| crystal | symmetry | case | functional | remark | result |
|---|---|---|---|---|---|
| 4H-SiC | P63mc | nickel atom occupying a silicon lattice site, on the hexagonal site of Si, net spin 3 μB at charge -1 and 2 μB at charge -2 | DFT-r2SCAN | such barriers missed their lab check, and real ones can be far lower | classical electron capture barrier at charge -1 from the configuration coordinate diagram 0.05 eV; Marcus barrier for electron capture in charge state -1 0.05 eV |
| AlCu(310) | C2/m | outer planes as cut: Al/Cu/Al/Cu at depths of 0.0/0.3/0.7/0.9 Å, axes: 12.1 × 4.1 × 6.9 Å | rev-vdW-DF2 | not checked against measurements | surface energy per unit area (at mid-range chemical potentials) 1.58 J m-2; surface energy per unit area (Al-poor limit) 1.59 J m-2; surface energy per unit area (Al-rich limit) 1.56 J m-2 |
| Si(111), with one H on each top Si atom | - | etch step (*Si)SiH(OH)2 + HCl(g) → *SiH + SiHCl(OH)2(g) (HCl breaking the last Si-Si back bond), 1.15 nm² cell | r2SCAN+rVV10 | not checked against measurements | reactant adsorption energy (negative if bound) -0.30 eV; ΔE (separated reactants → separated products) -0.87 eV; reaction energy ΔE_r (free reactants to adsorbed products, desorption excluded) -1.11 eV; E_des of the gaseous product 0.24 eV |
| α-cristobalite SiO2(101) with 4.9 single silanols per nm² | - | adsorbed product of the step O-AlMe(OiPr)* + O3 → O-Al(OiPr)(OOOMe)* (earlier: AlMe2(OiPr) monomer binds at O-H and loses Me as CH4), coverage 0.61 per nm² | r2SCAN on r2SCAN+rVV10 geometries | the product may have lower forms | vacuum-level shift upon adsorption (vs. the adsorbate-free surface) -0.39 eV |
| N dangling bond with three Ga back bonds close to the interface of Al2O3 on (0001) GaN | - | 1.1 Å into the GaN from interface 2, the N face, (000-1), of GaN against Al2O3, total charge +1, reaction: among the atoms of N-H + H on an anion, a step that breaks N-H, Al-O, Al-O, Al-O and O-H and forms N-H, Al-O, O-Al, Al-O and O-H | r2SCAN + transition-state theory with a kT/h prefactor | one path at one site in one model; a more direct path may be much lower; not checked against measurements | common logarithm of the forward rate coefficient in s⁻¹, with zero-point correction, at 125 °C 3.9; common logarithm of the forward rate coefficient in s⁻¹, with zero-point correction, at 400 °C 7.8; log10(k_reverse [s⁻¹]) at 125 °C, incl. ZPE 0.5; log10(k_reverse [s⁻¹]) at 400 °C, incl. ZPE 5.8 |
| the gas-phase protolysis In(CH3)3 + HCl → In(CH3)2Cl + CH4 | - | - | r2SCAN-D4//ωB97X-D3(BJ) | the same calculation in ωB97M-V missed its lab check on activation energies | enthalpy barrier at 298 K with respect to the free reactants on the singlet potential energy surface -11.7 kJ/mol |
| bare Cu(111) | - | inhibitor layer of 1,3-diisopropylimidazol-2-ylidene (bound by IiPr → IiPr*), 1.48 nm² cell, 0.7 molecules per nm² | r2SCAN+rVV10 | - | mean C-Cu bond length to the surface 2.00 Å; Bader charge of the largest adsorbed moiety of a molecule, averaged over the molecules 0.12 e; change in surface dipole moment per simulation cell from the uninhibited surface (positive when its positive end faces outward) 1.17 e Å |
| InGaZnO4 (amorphous, low density, 5.24 g/cm³) | - | metal with a share of the trapped electrons at an O vacancy holding one H (charge -1; with two electrons trapped on metals) | DFT-r2SCAN | such values missed their lab check; a learned potential made the glass; some sites may ionize in a larger cell; most sites are probably less stable than at charge +1 | average magnitude of C_Q(⁶⁷Zn) over 8 such Zn sites 22.4 MHz; min abs(C_Q) of ⁶⁷Zn over 8 sites where the atom is Zn 9.0 MHz; maximum absolute nuclear quadrupole coupling constant C_Q of zinc-67 among 8 sites where that atom is zinc 46.0 MHz; ⁶⁷Zn NQCC (C_Q) magnitude scatter (1σ, N = 8 Zn sites) 12.8 MHz; ⁷¹Ga QCC magnitude (C_Q), avg. of 7 sites where the metal is Ga 22.0 MHz; minimum absolute ⁷¹Ga quadrupolar coupling constant C_Q among 7 sites where that atom is Ga 8.0 MHz |
| bare α-Al2O3 (0001) substrate | - | surface Al atom (bonded to 3 O, and to F of the adsorbate; 0.3 Å above the adsorbate-free surface's top heavy atom; one of 2 alike) beside the adsorbed product of the step MoF6 → MoF5* + F*, coverage 0.73 per nm² | r2SCAN on r2SCAN+rVV10 geometries | the product may have lower forms | ground-state Bader charge of Al 2.49 e; Al Bader charge (core-hole state, incl. hole charge) 2.98 e; initial-state ΔBE(Al 2p3/2) range across like atoms (max − min) 0.23 eV |
| the gas-phase reaction Zr(N(CH3)2)4 → Zr(CH3NCH2)(N(CH3)2)2 + HN(CH3)2 | - | - | r2SCAN+rVV10//PBE0-D3(BJ) | the same calculation in ωB97M-V missed its lab check on main-group barriers; the saddle lies below the separated products | Eyring activation enthalpy at 298 K (single step) 135.2 kJ/mol |
| gaseous ZnH(NEt2)⁺ | - | doublet, cation of: (diethylamido)hydridozinc | ωB97X-D3(BJ) | - | charge on the Zn atom from Hirshfeld population analysis (HPA) 0.56 e; Hirshfeld charge on the terminal H atom bonded to the central Zn -0.09 e; Hirshfeld charge on the NEt2 ligand 0.53 e; Hirshfeld spin population on the Zn atom 0.04; Hirshfeld ρ_s of the terminal H at the central Zn -0.01; Hirshfeld ρ_spin(NEt2) 0.96 |
| the reaction star-C4* → CCC* + C* on Si-terminated C54-TiSi2(111) | - | star-C4: three bare carbon atoms around a fourth | harmonic transition-state theory on rev-vdW-DF2 | this method missed its lab check on barriers; the surface itself rearranges | base-10 logarithm of the forward reaction rate constant in s⁻¹ at 200 °C 3.1; base-10 logarithm of the forward reaction rate constant in s⁻¹ at 300 °C 4.9; base-10 logarithm of the forward reaction rate constant in s⁻¹ at 400 °C 6.2; log₁₀(k_−1/s⁻¹), reverse step, per site with θ = 1 for each reacting adsorbate, T = 300 °C 3.5 |